Formula  Case  Method  Remark  Mean S–Ge distance over 4 neighbors of the defect S atom in a 64-site cell with one k-point [Å]
diamond-cubic Ge  $\mathrm{S_{Ge}}$ defect, experimental lattice constant, charge state +1, T$_{d}$ symmetry  DFT-PBEsol  the cell may be too small  2.509